Simulation summary

formula; space group; case; expt.; method; work function Φ [eV]
(101) Ti3B4 surface; No. 71; terminated by half a layer of B over Ti and B; -; r2SCAN; 4.41
(101) Sn3La5O surface; No. 140; terminated by Sn over 3 La; -; r2SCAN; 3.26
(100) Al20Cr2Ce surface; No. 227; terminated by 2 Al over CeAl4; -; r2SCAN; 3.95
(110) L12 zirconium trialuminide surface; No. 221; terminated by half a layer of Al over ZrAl; ZrAl3 (phase not stated): work function = 3.31 eV (1400 K, approximate); r2SCAN; 4.20
(10-1) ZnAgNiLa2 surface; No. 11; terminated by La over Ag; -; r2SCAN; 2.85
CaFe4Al8; I4/mmm; (110) surface, ending in CaFe2 over 2 Al; -; r2SCAN; 3.10
Ba2SrSnO; Imma; (121) surface, ending in Ba (out of BaSr) over Sr (out of BaSr) and Ba2Sn2O2; -; r2SCAN+rVV10; 2.53
(001) AlCuNi2 surface; No. 123; terminated by CuAl over 2 Ni; -; r2SCAN; 4.23
Ni4N; Pm-3m; (111) surface, ending in N over 4 Ni; -; r2SCAN; 5.46
(100) Al2Np surface; No. 227; terminated by 2 Al over Np; -; r2SCAN; 4.10
(0001) Au2MgScSi2 surface; No. 187; terminated by Au over Si; -; r2SCAN; 4.72
(101) Ni2YbGe2 surface; No. 139; terminated by Ni over Ge; -; r2SCAN; 4.82
(001) RhScGe surface; No. 62; terminated by Sc over Ge; -; r2SCAN; 3.04
(001) NiZrP2 surface; No. 129; terminated by half a layer of P over Zr; -; r2SCAN; 5.08
(10-10) PtSrSb surface; No. 187; terminated by half a layer of Sr over Pt; -; r2SCAN+rVV10; 2.08
(011) Au3La4Ge surface; No. 25; terminated by half a layer of Au over La, La and Ge; -; r2SCAN; 2.78
(01-12) IrLa8Se4S3 surface; No. 166; terminated by La4Se2S2 over La4IrSe2S; -; r2SCAN+rVV10; 2.20
(001) cobalt digermanide surface; No. 64; terminated by 2 Ge over Ge; -; r2SCAN; 4.71
(101) ZrErSb surface; No. 139; terminated by half a layer of Er over Sb; -; r2SCAN; 3.51
(010) Ni3Nb surface; No. 59; terminated by half a layer of Ni over NbNi; -; r2SCAN; 4.49
(011) Ir2Mg5La surface; No. 71; terminated by half a layer of La over Mg; -; r2SCAN; 3.02
(101) PbU surface; No. 141; terminated by U over Pb; -; r2SCAN; 3.14
(011) In4Au4Ba3 surface; No. 71; terminated by Ba over In and Au; -; r2SCAN; 2.53
(110) Tl3Eu surface; No. 221; terminated by EuTl over 2 Tl; -; r2SCAN; 2.87
(001) ZnAuSc2 surface; No. 123; terminated by AuZn over 2 Sc; -; r2SCAN; 4.34
LaIrSiN; P4/nmm; (001) surface, ending in N over La; -; r2SCAN; 2.24
(10-10) AuPdCa2As2 surface; No. 187; terminated by 2 Ca over AuAs; -; r2SCAN; 2.90
Ca3Ni7B2; R-3m; (0001) surface, ending in Ca over 3 Ni; -; r2SCAN; 1.86
(100) Al11Mn4 surface; No. 2; terminated by Al over Al and 2 Al; -; r2SCAN; 4.26
(010) AlTi3N surface; No. 63; terminated by half a layer of Al over 2 Ti; -; r2SCAN; 4.78
(10-10) Al2Cr3TiC2 surface; No. 156; terminated by Al (out of Cr2Al) over TiCr (out of TiCrAl) and 2 C; -; r2SCAN; 4.30
(10-11) AlPtMn surface; No. 194; terminated by Mn over Al; -; r2SCAN; 4.05